DFT results

The (10-12) face of trigonal V2SnO6 (P-31m, no. 162) (O termination above half a plane of Sn and O) was studied in r2SCAN, where its surface energy γ equals 0.8 J m-2.